Computed values

formula  space group  case  method  remark  highest Γ-point phonon frequency [cm^-1]
trigonal Ni₉InSb₂  P-3m1, no. 164  -  PBEsol  without LO-TO splitting  268
trigonal HfMoS₃Te  P3m1, no. 156  -  rVV10  doubtful: the cells may be in different spin or electronic states, so their differences needn't come from the stated change; without LO-TO splitting  406
L12 TiAl₃  -  -0.5% equibiaxial strain in (001)  PBEsol  without LO-TO splitting  358
tetragonal Al₄NP₃  P-4m2, no. 115  -  GFN1-xTB (tight binding)  without LO-TO splitting  437
Cu2Hg2Sc2TeS5  P1  -  r2SCAN  without LO-TO splitting  355
tetragonal Ti₆Al₂C  P4/mmm, no. 123  -  HSE06  without LO-TO splitting  713
cubic TiCoCuSn  F-43m, no. 216  -  PET-OMat-S (machine-learned potential)  without LO-TO splitting  221
tetragonal LaOF  P4/nmm, no. 129  constrained to the PrOF lattice  r2SCAN  without LO-TO splitting  519
triclinic GaBr₂I  P-1, no. 2  at 6 GPa  rVV10  without LO-TO splitting  305
tetragonal TiZn  P4/nmm, no. 129  -  PBEsol  without LO-TO splitting  279
hexagonal Ti₃Co₂Cu₃  P-62m, no. 189  -  PBEsol  without LO-TO splitting  295
tetragonal LaRhSi  P4/nmm, no. 129  -  PBEsol  without LO-TO splitting  331
orthorhombic HfRhPt  Imm2, no. 44  -  HSE06  doubtful: it relaxed to a cell whose proportions differ from the given one's by over 8%; without LO-TO splitting  185
CuInBi  P63mc  -  HSE06  without LO-TO splitting  142
tetragonal CaGa₂SiN₄  I-42m, no. 121  at 6 GPa  PBEsol  without LO-TO splitting  865
Mo2Co3Cu  R-3m  -  PBEsol  without LO-TO splitting  423